First-principles data

Formula	Space group	System	Method	Remark	Result
Σ3 (111)[1-10] symmetric tilt grain boundary in diamond-cubic Si	-	-	DFT (r2SCAN)	from thin grains and few k-points, so it can be tenths of an eV off	highest occupied level relative to the bulk valence band maximum 0.05 eV; lowest empty level relative to the bulk conduction band minimum 0.19 eV
zinc-blende ZnSe	F-43m	interstitial H next to interstitial H, in its lowest form at each charge	DFT (r2SCAN)	not checked against measurements	relaxation volume (charge 0) 6.7 Å³; slope of the formation energy with tensile biaxial strain in the (001) plane (charge 0, minimum over orientations) -29 meV/%; slope of the formation energy with tensile biaxial strain in the (001) plane (charge 0, maximum over orientations) -19 meV/%; slope of the formation energy with tensile strain under uniaxial stress along [110] (charge 0, minimum over orientations) -15 meV/%; slope of the formation energy with tensile strain under uniaxial stress along [110] (charge 0, maximum over orientations) -10 meV/%
a-In–Ga–Zn–O with cation ratio In:Ga:Zn = 2:1:3	-	In atom (bonded to 5 O at 2.05 to 2.35 Å) (the higher in coupling of 2 such), defect-free, quenched sample 2	DFT (r2SCAN)	such values missed their lab check, which had only other elements; a learned potential made the glass	quadrupole coupling C_Q of ¹¹⁵In 279 MHz; field-gradient asymmetry η 0.74
amorphous In-Ga-Zn oxide (In:Ga:Zn = 2:1:1)	-	O vacancy (charge +1; the missing O was bonded to 3 In and 1 Ga; nearest metals In at 1.9 Å, In at 2.0 Å, Ga at 2.4 Å, In at 2.8 Å and Zn at 3.3 Å)	HSE06 on r2SCAN geometries	not checked against measurements; a learned potential made the glass; it may ionize in a larger cell; this form is never the stable one in HSE06	standard deviation of the whole ESR pattern from In, Ga and H hyperfine splittings 443.8 mT; standard deviation of the whole ESR pattern from In, Ga and H hyperfine splittings (without the nucleus that adds most) 38.5 mT; participation ratio of the spin (as a share of a cell of about 170 atoms) 0.037
HCOO* on Rh(111)	-	-	rev-vdW-DF2	-	shortest bond from adsorbate O to surface Rh 2.09 Å; O-C bond length within the adsorbate 1.27 Å; C-H bond length within the adsorbate 1.11 Å
amorphous HfO2 with 6.7 OH per nm²	-	(cyclopentadienyl)trimethoxohafnium adsorbed, 1.19 nm² cell, gas at 10 Pa	transition-state theory on HSE06-D3(BJ)//r2SCAN+rVV10	not checked against measurements; one patch of a glass that a learned potential made	log10 of the equilibrium fractional coverage by the intact molecule, ignoring reactions (250 °C) 0.0
a-InGaZnO4 obtained at a quenching rate of 270 K ps⁻¹	-	Zn atom (neighbours O at 1.82, 1.87 and 1.99 Å; nearest metal Zn at 2.90 Å; 2.66 Å from the defect) at interstitial H (charge +1; as a hydroxyl; nearest metals Zn at 2.3 Å, In at 2.6 Å, Ga at 2.6 Å, Zn at 2.7 Å and In at 3.0 Å)	DFT (r2SCAN)	not checked against measurements; a learned potential made the glass; without the cell's charged background, about 0.2 eV higher per unit of positive charge; with the core hole its sign may differ	initial-state Zn 1s binding-energy shift (relative to its element's mean in the defect-free film) 0.70 eV; initial-state Zn 1s binding-energy shift (relative to the same atom without the defect) 0.48 eV
reaction RuCp2(g) + CH3CH(CH3)OH(g) → Ru(s) + 2 CpH(g) + CH3C(CH2)OH(g)	-	-	optB88-vdW//rev-vdW-DF2	this method missed its lab check, putting depositions too far uphill	electronic reaction energy 1.16 eV; reaction free energy with each gas at 1 bar (200 °C) 0.12 eV; reaction free energy with each gas at 1 bar (300 °C) -0.08 eV; reaction free energy with each gas at 1 bar (400 °C) -0.27 eV
the reaction B2* → 2 B* on Si-terminated C54-TiSi2(111)	-	-	optB88-vdW//rev-vdW-DF2	not checked against measurements; the surface itself rearranges	reaction energy (each species adsorbed separately) 0.17 eV
interstitial H in amorphous In-Ga-Zn-O with an In:Ga:Zn atomic ratio of 1:3:2	-	-	HISS	a learned potential made the glass; not checked against measurements; in r2SCAN it would probably ionise first at some sites; a larger cell would probably lower r2SCAN's barrier at some sites	standard deviation over sites of the lowest single-hop barrier (charge -1, from H on metal to a hydroxyl) 0.35 eV
gas-phase ion-pair formation e⁻ + ZrCpMe → ZrCp⁺ + CH3⁻ + e⁻	-	-	ωB97M-V//ωB97X-D3(BJ)	not checked against measurements	thermochemical threshold energy at 0 K 8.40 eV
Re monomer on W(211)	-	-	r2SCAN+rVV10	this method missed its lab check on metal adatoms; the program warned about an electronic state; the slab's magnetism may be an artefact	adsorption energy from the free atom (negative if bound) -7.142 eV
single gas-phase pair of neutral Na and Cd atoms	-	lowest electronic state found, spin-unrestricted	scalar-relativistic r2SCAN	-	net number of unpaired spins (1.8 Å apart) 1; net number of unpaired spins (2 Å apart) 1; net number of unpaired spins (2.2 Å apart) 1; net number of unpaired spins (2.4 Å apart) 1; net number of unpaired spins (2.6 Å apart) 1; net number of unpaired spins (2.8 Å apart) 1
Co native oxide surface model: wurtzite CoO(0001), 5.7 OH/nm², all bridging	-	reaction [C5H7O2]* + MoCl5 → Cl* + [C5H7O2]MoCl4* at a full inhibitor layer of acetylacetone (enol) (bound by Hacac + OH* → C5H7O2* + H2O; 2.8 per nm²), less one molecule per cell,, 1.40 nm² cell, gas at 10 Pa	transition-state theory on HSE06-D3(BJ)//r2SCAN+rVV10	not checked against measurements; its electronic state is in doubt; with estimated vibrations	log10 of the forward rate per site in s⁻¹, ignoring the reverse reaction (400 °C) -3.2
(111)-oriented β-PbF2 surface	-	reaction Pb* + F* + Hhfac(g) → Pb(hfac)* + HF(g) at a top Pb atom (originally bonded to 7 F), 1.35 nm² cell	HSE06-D3(BJ)//r2SCAN+rVV10	not checked against measurements	reaction energy of the ligand's uptake -0.32 eV
gas-phase reaction CH3NHCH2CH2N(CH3)CH3 → CH3N(CH3)CHCH2 + CH3NH2	-	-	optB88-vdW//PBE0-D3(BJ)	not checked against measurements	reaction enthalpy at 298 K 32.2 kJ/mol
splitting of an AlI adsorbate into aluminum and iodine adatoms on the Al3Ta(110) face terminated by its aluminum layer	-	-	optB88-vdW//rev-vdW-DF2	the same calculation in rev-vdW-DF2 missed its lab check; the saddle has no imaginary mode on a rigid slab	energy of the transition state relative to the gas-phase reactant -1.49 eV
a 4-atom Rh cluster on monolayer MoS2	-	lowest form found, unreacted with the surface	r2SCAN+rVV10	this method missed its lab check; rests on an intact structure that is metastable against reacting with the surface	energy to detach one atom as an isolated adatom 1.16 eV
the gas-phase dissociation RhCp(NH3)⁺ → RhCp + NH3⁺	-	-	ωB97M-V//ωB97X-D3(BJ)	not checked against measurements	dissociation energy at 0 K 5.41 eV
the gas-phase dissociation Mo(EtCp)(CO) → Mo(CO) + EtCp	-	-	ωB97M-V//ωB97X-D3(BJ)	not checked against measurements	bond dissociation energy at 0 K 4.14 eV
180° DW on (11-20) in wurtzite-type Al0.833Mg0.083Ti0.083N	-	the armchair inversion boundary, one random arrangement of 240 sites	LDA on r2SCAN+rVV10 geometries	not checked against measurements	wall energy 276 mJ/m²; mean barrier for the wall to move one step, held flat 226 mJ/m²
Si4O5N2 on (001) silicon	-	Si atom (bonded to 4 Si at 2.36 to 2.47 Å; 1.9 Å from the defect's centre; 5.9 Å into the Si from the interface) at a Si vacancy (charge -1; spin moment 1 μB; 5.1 Å into the Si from the interface) in a stack	r2SCAN ΔSCF on HSE06 geometries	atoms' shifts narrowly missed their lab check; one small model of the interface; the mean of any spin-split line; atoms move off their sites; the defect has rebonded away from its first site; the frozen core made Si's shifts 12% too large in test molecules	core-level Si 2p binding-energy shift (relative to the same atom without the defect) -0.19 eV
clean (110) facet of Mo	-	reaction C6H6 → C6H5* + H* (by C-H scission), 1.12 nm² cell	r2SCAN+rVV10	this method missed its lab check on barriers	activation barrier (from the adsorbed state) 0.93 eV; transition-state energy (relative to the separated reactants) -1.87 eV
Be-doped GaN (P63mc, 2.08% of Ga sites substituted, 9.2×10²⁰ cm⁻³)	-	periodic array of neutral dopants, at the undoped r2SCAN lattice, no spin-orbit coupling	DFT (r2SCAN)	the same calculation in HSE06 missed its lab check	optical effective mass along c (undoped host with as many holes in rigid bands) 1.48 m_e; optical effective mass perpendicular to c (undoped host with as many holes in rigid bands) 1.44 m_e
Al-site S at the [1-10] symmetric tilt Σ3 (111) grain boundary in CsCl-type RuAl	-	substituting on the most open Al site, one solute atom per 0.62 nm²	DFT (r2SCAN)	not checked against measurements	segregation energy from a substitutional site in bulk RuAl (negative if bound) 0.68 eV
intermetallic BaBi3	Pm-3m, no. 221	-	PBEsol + Boltzmann transport with electron-phonon scattering	the same calculation in r2SCAN missed its lab check; without dispersion, so weakly bound layers or chains may lie too far apart; the lattice has imaginary phonons at 295 K in one or more functionals	phonon-limited resistivity at 295 K 39.4 μΩ cm; electron mean free path at 295 K, as ρλ over the phonon-limited resistivity 3.29 nm
gas-phase reaction Nb(OiPr)5 → Nb(OH)(OiPr)4 + propene	-	-	transition-state theory on PBE0-D3(BJ)	not checked against measurements	log10 of the high-pressure rate constant in s⁻¹ (200 °C) -11.8; log10 of the high-pressure rate constant in s⁻¹ (300 °C) -7.4; log10 of the high-pressure rate constant in s⁻¹ (400 °C) -4.3
gaseous SnMe(SiH3)	-	name: methyl(silyl)tin	binary-encounter-Bethe (BEB) theory on Hartree-Fock orbitals with an ωB97M-V threshold	not checked against measurements	total electron-impact ionization cross section at 8 eV 0.00755 Å²; total electron-impact ionization cross section at 10 eV 0.808 Å²; total electron-impact ionization cross section at 12 eV 1.86 Å²; total electron-impact ionization cross section at 15 eV 3.57 Å²; total electron-impact ionization cross section at 20 eV 6.67 Å²; total electron-impact ionization cross section at 30 eV 10.4 Å²
OH-terminated α-cristobalite SiO2(101) bearing 4.9 single Si–OH groups per square nanometer	-	C atom (in C4H11HfO3; bonded to 3 H and C; one of 2 alike) of the adsorbed product of the step O-Hf(OEt)3* + H2O → O-Hf(OH)(OEt)2* + EtOH (earlier: Hf(OEt)4 monomer binds at O-H and loses OEt as EtOH), coverage 0.61 per nm²	HSE06 ΔSCF on r2SCAN+rVV10 geometries	its lab check passed, but had no case like this; the product may have lower forms	core-level C 1s binding energy (from the vacuum level of the adsorbate-free surface, calibrated to one measured line) 290.26 eV
Cu native-oxide surrogate, Cu2O(100) with 5.6 bridging OH per square nanometer	-	methoxo(methyl)bis(methylcyclopentadienyl)hafnium adsorbed, 1.43 nm² cell, gas at 10 Pa	transition-state theory on r2SCAN+rVV10	not checked against measurements	log10 of the equilibrium fractional coverage by the intact molecule, ignoring reactions (250 °C) -4.7
β-Si3N4(0001) with 6.0 F and 6.0 NH per nm², after adsorbing 2.7 HF per nm²	-	1.50 nm² cell	r2SCAN+rVV10	a rebuilt layer, which a real surface needn't reach	mean Bader charge before the modification (surface N bonded to 1 H of the added atoms) -2.42 e; mean Bader charge after the modification (surface N bonded to 1 H of the added atoms) -2.07 e; mean length of the intact back bonds to Si before the modification (surface N bonded to 1 H of the added atoms) 1.728 Å; mean length of the intact back bonds to Si after the modification (surface N bonded to 1 H of the added atoms) 1.689 Å
CoSi (cobalt monosilicide)	P213, no. 198	native Si interstitial, in an open site, not as a dumbbell, lowest such form found	r2SCAN + dilute-defect thermodynamics	not checked against measurements	effective (Arrhenius) formation energy at 300 °C (stoichiometric crystal) 7.00 eV; effective (Arrhenius) formation energy at 300 °C (0.2 at.% excess Co) 7.55 eV; effective (Arrhenius) formation energy at 300 °C (0.2 at.% excess Si) 5.89 eV